First-principles data

Sr2Pt3AuSi4 (space group P-4m2), Hg substituting for Au, 1 in 4 by DFT (r2SCAN) -> density of states within about 0.4 eV of the Fermi level 0.389 states/eV per atom
YI₃, neutral yttrium-site vacancy (VY) in a sheet, cell size N_atoms = 32 by hybrid DFT (HSE06) (remark: doubtful) -> net spin moment of the cell 1 μB
AlBP2 (space group Pmn21), (100) surface, 15.5 Å film by DFT (r2SCAN) -> calculated band gap 1.5 eV
Ti₂Ru₃Ga (space group P3̄m1), (101̄0) surface plane, 7.4 Å thick film by MS-B86bl (remark: doubtful: it includes the strain energy of another functional's geometry) -> surface energy 2.8 J/m2
SrCaNCl (space group R3m), (11-20) surface, 7.5 Å film by DFT (r2SCAN) -> surface energy 0.9 J/m2
Sn₅Pb₃S₂Se₂Te₄ (space group I4mm) by DFT (r2SCAN) (remark: doubtful: it includes the strain energy of another functional's geometry) -> energy of formation -0.4 eV/atom
Ca₅Sn₂Sb (space group Fmmm), indium dopant on a tin site (InSn), sublattice concentration 1/8 by DFT (r2SCAN) -> lattice constant a 11.58 Å, lattice constant b 11.58 Å, lattice constant c 14.97 Å, mean distance from the doped site to its 9 nearest neighbours 3.192 Å, change in volume per atom 0.332 %
Mo₂FeB₂ (space group P4/mbm), aluminum dopant on a boron site (AlB), sublattice concentration 1/12 by PBEsol+DMFT -> largest lasting moment of a d shell in the paramagnet 1.728 μB, largest instantaneous moment of a d shell 2.265 μB
La₅NS₄ (space group R3̄m), (112̄0) surface plane, 7.9 Å thick film by HISS (remark: doubtful: it includes the strain energy of another functional's geometry) -> surface energy 1.1 J/m2
Co₂AlSi₂ (space group P3̄m1), niobium dopant on a cobalt site (NbCo), sublattice concentration 1/12 by r²SCAN+SOC -> density of states within about 0.4 eV of the Fermi level 0.291 states/eV per atom
SrSnS2 (space group Pmn21), (110) surface, 11.7 Å film by HSE12 -> electron affinity 2.4 eV
Pt₂Ni₈Ga (space group C2/m), (110) surface plane, 6.9 Å thick film by DFT (r2SCAN) -> net moment 0.5 μB/atom
CoNiZnGe (space group F4̄3m) by DFT (r2SCAN) -> volume 12 Å³/atom
Hf₄Zr₃C₂N₅ (space group I4mm) by DFT (r2SCAN) -> lattice constant a 3.239 Å, lattice constant c 32.15 Å
HfMoSb₄ (space group Cm), arsenic dopant on an antimony site (AsSb) (next to 3 Hf and 2 Mo), sublattice concentration 1/32 by rev-vdW-DF2 -> calculated gap between filled and empty levels 0.017 eV
Mn₃Fe₂Co, (010) slab, thickness t ≈ 8 Å (ordered-cell indices), Pt substitution at the outermost Mn sites by hybrid DFT (HSE06) -> calculated band gap 0.0 eV
LaPdAl₁₁ (space group P1̄), neutral oxygen interstitial (Oᵢ), pure-element reservoirs, 26-atom supercell by r²SCAN+rVV10 -> defect formation energy -4.2 eV
FePbO3 (space group R-3) by DFT (LDA) (remark: doubtful) -> volume 13 Å³/atom
Fe₃CoNi, (112̄0) slab, roughly 7 Å in thickness, outermost Fe sites occupied by Al by DFT (PBEsol) -> mean distance to the nearest neighbour 2.403 Å, height between the outermost atoms 6.439 Å, distance from a replaced site to the nearest atom of the rest of the film 2.394 Å
SrBiO₂Br (space group P2₁/m), (110) surface plane, 10.8 Å thick film by HSEsol -> electron affinity 2.5 eV
Mn₂CoAl (space group F4̄3m), zinc dopant on an aluminum site (ZnAl), 12.5% Zn doping by DFT (r2SCAN) (remark: doubtful: the run may have ended in a false, metastable or unconverged electronic or spin state) -> lattice constant a 5.896 Å, mean distance from the doped site to its 8 nearest neighbours 2.541 Å, change in volume per atom -0.550 %
tungstenite (WS₂) (space group P6₃/mmc), gold dopant on a tungsten site (AuW), sublattice concentration 1/8 by vdW-DF-C09 (remark: doubtful) -> net spin moment of the cell 0.242 μB, largest spin moment on one atom 0.084 μB
V₂SeS₃H₂ (space group Pm) by HSE12 -> median energy of the optical transitions 4.613 eV
InGa3Al4Sb8 (space group C2) by PET-OMAD-S (machine-learned potential) -> bulk modulus 49 GPa